Computed values

Q: What does DFT-r2SCAN give for Bi$_{2}$Sb$_{2}$Sn(01$\bar{1}$1) [P$\bar{3}$m1, No. 164]?
A: The E$_{surf}$ is 0.35 J/m².